First-principles data

* NaY2AgSe4 (P2/m), neutral Se vacancy (next to 1 Ag, 2 Na and 3 Y), 32-atom cell, from the pure elements: DFT (LDA) (remark: doubtful: it includes the strain energy of another functional's geometry) energy of formation 3.13 eV
* Ag5InSn (P4/mmm), neutral In vacancy, 28-atom cell, from the pure elements: DFT-PBEsol (remark: doubtful) energy of formation 1.31 eV
* As5 Ga5 In2 P2 (Cm, No. 8), neutral point defect V_In (next to 1 As and 3 P), 42-atom cell, from the pure elements: WC (remark: doubtful: it includes the strain energy of another functional's geometry) energy of formation 3.81 eV
* Cd2 Mg1 S6 Zn3 (Cm, No. 8), neutral point defect V_Zn (site 1 of 3), 36-atom cell, from the pure elements: r²SCAN+rVV10 (remark: doubtful: it includes the strain energy of another functional's geometry) energy of formation 4.80 eV
* Nb4NiAs (P4/mcc), neutral As-on-Ni antisite, 24-atom cell, from the pure elements: DFT-PBEsol energy of formation -1.19 eV
* La4SbTe7 (P-4m2), neutral Te vacancy (site 3 of 5), 24-atom cell, from the pure elements: DFT-HSE06 (remark: doubtful: it includes the strain energy of another functional's geometry) energy of formation 0.20 eV
* Bi2 K1 Mg2 Na1 (P4mm, No. 99), neutral point defect V_Mg, 24-atom cell, from the pure elements: MS0 (remark: doubtful: it includes the strain energy of another functional's geometry) energy of formation 2.03 eV
* Ge3 Si1 Ti2 (C222, No. 21), neutral point defect Ge_Si, 36-atom cell, from the pure elements: r²SCAN+rVV10 (remark: doubtful: it includes the strain energy of another functional's geometry) energy of formation 0.11 eV